- Cu5IrWTi3 (space group Amm2, No. 38), at 8 gigapascals: DFT-PBEsol average DOS within approximately ±0.2 eV of the Fermi level 0.664 states/eV per atom
- NbP (space group P63/mmc): DFT-r2SCAN average DOS within approximately ±0.2 eV of the Fermi level 0.405 states/eV per atom
- GaPbTe (space group R-3m): rev-vdW-DF2 average DOS within approximately ±0.2 eV of the Fermi level 0.536 states/eV per atom
- WC-type NbN, (0001)-plane biaxial strain: -1.5%: DFT-PBEsol average DOS within approximately ±0.2 eV of the Fermi level 0.110 states/eV per atom, total energy per atom referenced to zero strain 12.48 meV per atom, mean in-plane normal stress in the tension-positive convention -12.33 GPa
- NiAg (space group Cmmm): DFT-PBE (remark: doubtful) average DOS within approximately ±0.2 eV of the Fermi level 1.165 states/eV per atom, spin polarization near E_F -61.68 %
- AlMg (space group R-3m, No. 166), under uniaxial strain of +1.5% in the [1-100] direction, other dimensions fixed: AM05 average DOS within approximately ±0.2 eV of the Fermi level 0.414 states/eV per atom, Fermi velocity averaged over the Fermi surface 11.78 10⁵ m/s
- ZrSiO (space group P4/nmm, No. 129): DFT-PBEsol average DOS within approximately ±0.2 eV of the Fermi level 0.180 states/eV per atom, shear modulus (VRH average) 119.0 GPa, Hill Young's modulus E_H 294.3 GPa, elastic stiffness coefficient c11 334.9 GPa, elastic stiffness coefficient c12 118.3 GPa, elastic stiffness coefficient c13 86.90 GPa
- VBiTe3, sheet: DFT (LDA) average DOS within approximately ±0.2 eV of the Fermi level 0.598 states/eV per atom, spin polarization near E_F 99.98 %, max. atomic spin moment m_s 1.975 μB
- BiInZnNi (space group P3m1, No. 156), (0001)-plane biaxial strain: +1%: DFT-PBEsol average DOS within approximately ±0.2 eV of the Fermi level 0.398 states/eV per atom, Fermi velocity averaged over the Fermi surface 8.098 10⁵ m/s, total energy per atom referenced to zero strain 1.666 meV per atom, mean in-plane normal stress in the tension-positive convention 1.443 GPa
- Al2CuNi (space group P4mm, No. 99): LDA (VWN) average DOS within approximately ±0.2 eV of the Fermi level 0.311 states/eV per atom, Fermi velocity averaged over the Fermi surface 6.653 10⁵ m/s
- InAg2 (space group P6_3/mmc, No. 194): DFT-PBEsol average DOS within approximately ±0.2 eV of the Fermi level 0.227 states/eV per atom
- Pt2YSi2 (space group P4/nmm, No. 129): DFT-PBEsol average DOS within approximately ±0.2 eV of the Fermi level 0.492 states/eV per atom